Calculated properties

When a Ni substitutional on Ru (NiRu) in MgLaRu2Ge2 (P4mm) (on 1 of 8 sublattice sites) is calculated with r²SCAN, the D(E) averaged from about 0.4 eV below to about 0.4 eV above EF is 0.459 states/eV per atom.
We ran r2SCAN+rVV10 on an Ag substitutional on Rh (AgRh) (site 1 of 5) in FeIr3Rh12 (P4/mmm) (4.17% Ag doping) and found that its D(E) averaged from about 0.4 eV below to about 0.4 eV above EF is 1.138 states/eV per atom, its spin polarization near EF is 1.62 %, its total magnetic moment per cell is 8.589 μ_B and its largest local magnetic moment (spin contribution) is 3.424 μ_B.
When a neutral Sb-on-Ni antisite (SbNi) in CaNiSb2 (P4/nmm) (32 atoms per supercell) is calculated with BLYP, the D(E) averaged from about 0.4 eV below to about 0.4 eV above EF is 0.515 states/eV per atom.
We ran WC on Cr15Ge (Pm-3m) and found that its D(E) averaged from about 0.4 eV below to about 0.4 eV above EF is 0.737 states/eV per atom and its largest local magnetic moment (spin contribution) is 0.000 μ_B.
When Fe2CoPtB2 (Fmm2) is calculated with HSEsol, the D(E) averaged from about 0.4 eV below to about 0.4 eV above EF is 0.299 states/eV per atom, the spin polarization near EF is -40.27 % and the largest local magnetic moment (spin contribution) is 2.835 μ_B.
When a neutral Mo-on-Ni antisite in MoNiAu2 (P4mm) (32-atom cell) is calculated with PBEsol (remark: doubtful: the cells may differ in a second way, such as a distortion that only some of them made, so their differences needn't come from the stated change), the D(E) averaged from about 0.4 eV below to about 0.4 eV above EF is 0.670 states/eV per atom.
We ran PBEsol on a La substitutional on Y (LaY) in Y2Pd4InGe3 (C222) (on 1 of 6 sublattice sites) and found that its D(E) averaged from about 0.4 eV below to about 0.4 eV above EF is 0.570 states/eV per atom.
When Pd6NiAu2Sn6 (P3m1) is calculated with HSE06, the D(E) averaged from about 0.4 eV below to about 0.4 eV above EF is 0.293 states/eV per atom.
When LaRh3Ga2 (P6/mmm) is calculated with WC, the D(E) averaged from about 0.4 eV below to about 0.4 eV above EF is 0.525 states/eV per atom.
We ran PBEsol on Ba2Al2P2O (I4/mmm) and found that its D(E) averaged from about 0.4 eV below to about 0.4 eV above EF is 0.426 states/eV per atom.
When a neutral Ba vacancy (19-fold site) in BaCoO3 (R-3m) (30-atom cell) is calculated with PBEsol, the D(E) averaged from about 0.4 eV below to about 0.4 eV above EF is 0.603 states/eV per atom, the spin polarization near EF is -67.30 %, the total magnetic moment per cell is 8 μ_B and the largest local magnetic moment (spin contribution) is 1.002 μ_B.
We ran LDA (VWN) on a neutral Sb-site vacancy (VSb) (site 1 of 2) in Sb3Se4 (R-3m) (49 atoms per supercell) and found that its D(E) averaged from about 0.4 eV below to about 0.4 eV above EF is 0.308 states/eV per atom.
We ran PBEsol on a neutral La-site vacancy (VLa) in LaRu2Sb2 (P4/nmm) (30 atoms per supercell) and found that its D(E) averaged from about 0.4 eV below to about 0.4 eV above EF is 0.653 states/eV per atom.
We ran r2SCAN+SOC on an atomically thin sheet of NbWSnS6 and found that its D(E) averaged from about 0.4 eV below to about 0.4 eV above EF is 0.285 states/eV per atom.
When a Si substitutional on Ga (SiGa) (6-fold site) in Ca3Cu2Ga9 (Immm) (2.78% Si doping) is calculated with r²SCAN, the D(E) averaged from about 0.4 eV below to about 0.4 eV above EF is 0.264 states/eV per atom.
When an Al substitutional on Zn (Al(Zn)) in VZn3Ga3 (R-3m) (on 1 of 12 sublattice sites) is calculated with HSE06, the D(E) averaged from about 0.4 eV below to about 0.4 eV above EF is 0.259 states/eV per atom.
When a Mo substitutional on Zr (MoZr) (site 4 of 4) in ordered Zr0.5Ti0.5N (P4mm) (25% Mo doping) is calculated with LDA, the D(E) averaged from about 0.4 eV below to about 0.4 eV above EF is 0.496 states/eV per atom.
When Nb3W4 (R3) is calculated with PBEsol, the D(E) averaged from about 0.4 eV below to about 0.4 eV above EF is 0.582 states/eV per atom.
We ran SOGGA on Zr6NiSi5 (P-1) (pair in the far arrangement) and found that its D(E) averaged from about 0.4 eV below to about 0.4 eV above EF is 0.571 states/eV per atom.
When Nb3Se2 (Fmmm) is calculated with rev-vdW-DF2 (remark: doubtful: the average over energy may be far from the value at the Fermi level itself, and can even change the other way), the D(E) averaged from about 0.4 eV below to about 0.4 eV above EF is 0.533 states/eV per atom.
We ran rev-vdW-DF2 on a Cl substitutional on S (ClS) (site 4 of 4) in TaW3S8 (Imm2) (on 1 of 16 sublattice sites) and found that its D(E) averaged from about 0.4 eV below to about 0.4 eV above EF is 0.166 states/eV per atom.
When a Zr substitutional on Sn (ZrSn) in Ba2SnBiO6 (Fm-3m) (on 1 of 4 sublattice sites) is calculated with HISS, the D(E) averaged from about 0.4 eV below to about 0.4 eV above EF is 0.150 states/eV per atom.
We ran HSEsol on Ba3SrMg4 (P4/mmm) and found that its D(E) averaged from about 0.4 eV below to about 0.4 eV above EF is 0.826 states/eV per atom.
When ZrTaCo4 (F-43m) is calculated with r²SCAN (remark: doubtful: the average over energy may be far from the value at the Fermi level itself, and can even change the other way), the D(E) averaged from about 0.4 eV below to about 0.4 eV above EF is 1.062 states/eV per atom.